* TiFeO3 [Amm2]: HSE06 ΔEf -2.50 eV atom⁻¹; vs experiment: TiFeO3 (ilmenite, R-3): formation enthalpy = -1233.3 kJ/mol (298 K)
* In3AlBi4 [P-43m]: PET-OMat-S+D3(BJ) (machine-learned potential) longitudinal sound speed in the polycrystalline material 2.838 km/s, transverse elastic wave velocity in the polycrystal 1.462 km/s, θD from the mean sound velocity 146.3 K
* Zn5SSe2Te2 [R3m]: PET-OMAD-S (machine-learned potential) mean atomic volume 19.5 A^3/atom
* Ag2In [Cmcm]: HSE06 (remark: without LO-TO splitting) highest optical phonon frequency at Γ 154 cm⁻¹
* BeLiAgGeS4 [I-4]: HSE06 calculated direct band gap 2.435 eV
* FeSi2 (iron disilicide) [Fm-3m], -0.5% equibiaxial strain in (111): r2SCAN DOS within ~0.2 eV of EF 0.837 states/eV per atom, mean Fermi velocity ⟨vF⟩ 4.278 10⁵ m/s, energy relative to the unstrained structure 0.417 meV/atom, mean biaxial stress (tension positive) -1.034 GPa
* Ga2NSb [Pmc2_1], +2.4% [100] uniaxial strain: r2SCAN a 3.783 Å, b 6.556 Å, c-axis lattice parameter 6.102 Å, crystallographic density Dx 6.040 g cm⁻³, mean nearest-neighbour distance 2.169 Å, shortest bond length from Sb to its first coordination sphere 2.604 Å
* Cs2PdH4 [P4_2/mnm], +3.6% [001] uniaxial strain: LDA calculated direct band gap 2.867 eV